When a pseudomorphic Ni overlayer on Ag(100) is calculated with DFT (PBEsol) (remark: the same calculation in r2SCAN+rVV10 missed its lab check on wetting), the energy per atom to add monolayer 1 from the unstrained bulk metal (negative if it wets) is 1.27 eV, the energy per atom to add monolayer 2 from the unstrained bulk metal is -0.09 eV, the energy per atom to add monolayer 3 from the unstrained bulk metal is 0.14 eV, the change in surface energy from the first monolayer, against the bulk metal is 2.48 J/m², the binding energy per atom of the first monolayer against free atoms (positive if bound) is 4.18 eV and the energy per atom to bury the first monolayer under the substrate's top layer is -0.71 eV.
We ran HSE06 (relaxed in HSE06) on Cl on O's site in amorphous In-Ga-Zn oxide (In:Ga:Zn = 3:1:1) (at an O site originally bonded to Zn at 1.96 Å, Zn at 2.06 Å, In at 2.08 Å, Zn at 2.14 Å, Fermi level at the conduction band minimum, against ½Cl2 and ½O2) (remark: a learned potential made the glass; not checked against measurements; one site in one model; the ion has left its site, so it's more like an interstitial near a neutral vacancy) and found that its formation energy (charge -1) is 2.69 eV.
We ran PW6B95-D3(BJ)//ωB97X-D3(BJ) on the gas-phase reaction H2O + SiH(NH2)3 → H2 + Si(OH)(NH2)3 (second reactant: a molecular model of a hydride on nitride; surface modeled: silicon nitride) (remark: not checked against measurements) and found that its reaction enthalpy at 298 K is -107.2 kJ/mol.
We ran r2SCAN on r2SCAN+rVV10 geometries on the reaction Si-N + HF → Si-F + H-N of one molecule with one Si-N bond in Si46N32C26H28 model of a-SiCN:H at 21 at% H (lowest among the bonds of this kind examined) (remark: the same calculation in r2SCAN+rVV10 missed its lab check on reaction energies; the glass is a bond-switching model; this glass's gap and easiest reactions may be those of defects) and found that its reaction energy (from the free gas and the empty glass, negative if favourable) is -2.04 eV.
When an H atom (neighbours Ga at 1.57 Å (which has 4 O); nearest O at 2.29 and 2.64 Å) at an O vacancy holding one H (charge 0; as H on metal; the missing O was bonded to 1 In and 2 Ga; nearest metals In at 1.7 Å, Ga at 1.8 Å, In at 2.7 Å, Ga at 2.8 Å and Ga at 3.3 Å) in a-In–Ga–Zn–O with cation ratio In:Ga:Zn = 1:2:1 is calculated with HSE06 on r2SCAN geometries (remark: not checked against measurements; a learned potential made the glass; it may ionize in a larger cell; this form is never the stable one in HSE06), the isotropic ¹H hyperfine coupling is 14.7 MHz, the principal ¹H hyperfine value (smallest in size) is 13.6 MHz, the principal ¹H hyperfine value (middle in size) is 13.8 MHz and the principal ¹H hyperfine value (largest in size) is 16.5 MHz.
We ran ωB97M-V//ωB97X-D3(BJ) on the gas-phase dissociative ionization e⁻ + Ge(O)Me → GeO⁺ + CH3 + 2 e⁻ (remark: not checked against measurements) and found that its thermochemical threshold energy at 0 K is 11.21 eV.
When the reactant complex of the gas-phase protolysis Ir(C2H4)2Cp + HCl → Ir(C2H4)2Cl + CpH (total electron spin 0) is calculated with PW6B95-D3(BJ)//ωB97X-D3(BJ) (remark: not checked against measurements), the enthalpy at 298 K relative to the separated reactants is -29.3 kJ/mol.
We ran r2SCAN-D4//ωB97X-D3(BJ) on the product-side complex in the gas-phase protolytic ligand exchange Ir(CH2CHCH2)(CO)3 + HI → IrI(CO)3 + CH3CHCH2 (total electron spin 0) (remark: not checked against measurements) and found that its enthalpy at 298 K relative to the separated reactants is -122.8 kJ/mol.
When t-phase Hf0.5Zr0.5O2 (space group P42/nmc) with 6.25 cation% Gd and 6.25 cation% Ta (zero external stress, random alloy modelled by one Hf14Zr14Gd2Ta2O64 SQS) is calculated with r2SCAN+rVV10 (remark: not checked against measurements), the shortest edge of the pseudocubic cell is 5.081 Å, the middle edge of the pseudocubic cell is 5.090 Å and the longest edge of the pseudocubic cell is 5.203 Å.
When the gas-phase reaction Ru(PF3)4 → Ru(PF3)3 + PF3 is calculated with ωB97M-V//PBE0-D3(BJ) (remark: this method missed its lab check; a ground state's spin is unsure), the bond dissociation enthalpy at 298 K is 174.9 kJ/mol, the Gibbs energy of reaction at 298 K and 1 bar is 122 kJ/mol, the Gibbs energy of reaction at 500 K and 1 bar is 84 kJ/mol and the Gibbs energy of reaction at 700 K and 1 bar is 46 kJ/mol.
We ran harmonic transition-state theory on optB88-vdW//rev-vdW-DF2 on the reaction Nb(CH2)(CH3)* → Nb(CH3)* + CH2* on Si-terminated NbSi2(10-12) (remark: the same calculation in rev-vdW-DF2 missed its lab check on barriers) and found that its log10 of the forward rate constant in s⁻¹ (200 °C) is 5.1, its log10 of the forward rate constant in s⁻¹ (300 °C) is 6.5, its log10 of the forward rate constant in s⁻¹ (400 °C) is 7.4 and its log10 of the backward rate constant in s⁻¹ (300 °C, per site at unit coverages) is 5.8.
We ran DFT (PBEsol) on the band of the bend of SiH bonded to Ge and two Si (2 modes per cell) at the reacting site after the step GeH4(g) → GeH3* + H* (at the two atoms of one dimer (bare Si and bare Ge)) on otherwise H-terminated Si(001)-2×1 (cell area 2.4 nm²) (remark: not checked against measurements; the product may have lower forms; rough, from few k-points) and found that its infrared intensity (per cell, summed over both in-plane directions) is 610 km/mol.
When the gas-phase reaction RuCpEt(CO)2 + H2O → RuCp(OH)(CO)2 + C2H6 is calculated with transition-state theory on ωB97M(2)//PBE0-D3(BJ) (remark: not checked against measurements; the barrier from the reactants' complex may be much higher), the log10 of the rate per molecule in s⁻¹ under 100 Pa of the co-reactant (200 °C) is -22.3, the log10 of the rate per molecule in s⁻¹ under 100 Pa of the co-reactant (300 °C) is -18.0 and the log10 of the rate per molecule in s⁻¹ under 100 Pa of the co-reactant (400 °C) is -14.9.
We ran hybrid DFT (HSE06) on chlorine interstitial in melt-quenched amorphous InGaZnO4 (270 K/ps) (mean across sites, E_F at CBM, reservoir ½Cl2) (remark: a learned potential made the glass; not checked against measurements) and found that its formation energy (charge -1) is -1.05 eV.
We ran DFT (r2SCAN) on the Σ59 (3 3 10)[1-10] symmetric tilt grain boundary in bcc Mo (remark: this method missed its lab check) and found that its grain boundary energy is 2.207 J/m² and its excess volume per area is 0.29 Å.
When an arsenic atom occupying a cadmium lattice site (AsCd) in cubic cadmium sulfide [F-43m, cubic] is calculated with r2SCAN with HSE06 band edges (remark: a charge may not be stable), the zero phonon line (electron capture at charge +2) is 1.78 eV, the relaxation energy (electron capture at charge +2) is 0.46 eV, the mean phonon energy (electron capture at charge +2) is 32 meV, the lower bound on the Huang Rhys factor (electron capture at charge +2) is 14.3, the classical barrier to nonradiative capture (electron capture at charge +2) is 0.96 eV and the emission width at 300 K (electron capture at charge +2) is 0.38 eV.
We ran DFT (PBEsol) on Ni substituting for Al at the asymmetric 35.4° grain boundary (1 -4 1)/(-11 -4 5) (Σ27) in CsCl-type NiAl (lowest arrangement found, 7.66 antisite atoms per nm²) (remark: not checked against measurements; may depend on the cell's size) and found that its segregation energy from a substitutional site in bulk NiAl (negative if bound) (mean per antisite atom) is -0.37 eV.
When carbon atoms inserted at random interstitial positions in titanium disilicide [Fddd, orthorhombic] (concentration of 11.9 per 100 host sites) is calculated with DFT (PBEsol) (remark: a cell changed shape, which a film might not allow), the root-mean-square displacement of the atoms from their lattice sites is 0.23 Å, the largest principal strain against the perfect crystal at equal volume (in any cell, uncertain by up to 2 points) is 6.3 %, the mean number of Si neighbors of an interstitial is 3.9 and the mean number of Ti neighbors of an interstitial is 1.2.
When the reaction Mo(MeCp)(CO)2(NO) → Mo(MeCp)(CO)(NO)* + CO (Mo(MeCp)(CO)2(NO) = dicarbonyl(methylcyclopentadienyl)(nitrosyl)molybdenum) at a full inhibitor layer of aniline (bound by aniline + OH* → C6H6N* + H2O; 4.5 per nm²) on a-Al2O3 with an OH site density of 7.2 sites/nm² (1.11 nm² supercell, gas pressure 10 Pa) is calculated with transition-state theory on HSE06-D3(BJ)//r2SCAN+rVV10 (remark: not checked against measurements; a structure isn't fully relaxed; a surface atom is drawn up, over an unknown barrier; from a constrained structure, not a true saddle; one patch of a glass that a learned potential made; the final products' energy is unknown; the slab has a lower form; with estimated vibrations), the log10 of the net rate per site in s⁻¹, ignoring competing reactions (150 °C) is -73.8, the log10 of the net rate per site in s⁻¹, ignoring competing reactions (250 °C) is -60.2 and the log10 of the net rate per site in s⁻¹, ignoring competing reactions (350 °C) is -50.9.
We ran transition-state theory on r2SCAN+rVV10 on the reaction Hf(NEtMe)4 → HfC12H32N4(H)* (in which the surface's O-H bond parts, with what it took from the surface in brackets; Hf(NEtMe)4 = tetrakis(ethylmethylamido)hafnium) at a full inhibitor layer of acetylacetone (enol) (bound by Hacac + OH* → C5H7O2* + H2O; 3.3 per nm²) on a-HfO2 with an OH site density of 6.7 sites/nm² (1.19 nm² supercell, gas pressure 10 Pa) (remark: not checked against measurements; a product has no bond to the surface, and might desorb; crowded by its periodic images; one patch of a glass that a learned potential made; the product can fall back, so it assumes a further step that takes 1 s; with estimated vibrations) and found that its log10 of the net rate per site in s⁻¹, ignoring competing reactions (150 °C) is -26.3, its log10 of the net rate per site in s⁻¹, ignoring competing reactions (250 °C) is -25.2 and its log10 of the net rate per site in s⁻¹, ignoring competing reactions (350 °C) is -24.4.
We ran ωB97M-V//ωB97X-D3(BJ) on the gas-phase dissociative electron attachment e⁻ + AlH(iBu) → AlH⁻ + iBu (remark: not checked against measurements) and found that its thermochemical threshold energy at 0 K is 1.61 eV.
We ran DD-RSH-CAM + a hydrogenic model with r2SCAN's band mass on a magnesium interstitial (Mg_i) in tantalum(V) nitride [Cmcm, orthorhombic] (remark: a lower state may be missing; this method missed its lab check) and found that its transition level above valence band (+2/+1) is 2.29 eV, its transition level below conduction band (+2/+1) is 0.01 eV, its transition level above valence band (+1/0) is 2.30 eV and its transition level below conduction band (+1/0) is 0.00 eV.
When an iron atom occupying an aluminum lattice site (FeAl) in zinc blende aluminum arsenide is calculated with DFT (r2SCAN), the unpaired electrons (charge 0) is 5, the unpaired electrons (charge -1) is 4, the local moment on the Fe atom (charge 0, in its PAW sphere) is 3.63 μB and the local moment on the Fe atom (charge -1, in its PAW sphere) is 3.31 μB.
We ran DFT (r2SCAN) on an O atom (bonded to 4 In; 2.83 Å from the defect) at an O vacancy (charge +2; the missing O was bonded to 4 In; nearest metals In at 2.1 Å, In at 2.2 Å, In at 2.9 Å, In at 3.0 Å and In at 3.9 Å) in non-crystalline In2O3 (remark: such values missed their lab check; a learned potential made the glass) and found that its quadrupole coupling C_Q of ¹⁷O is -2.59 MHz and its field-gradient asymmetry η is 0.32.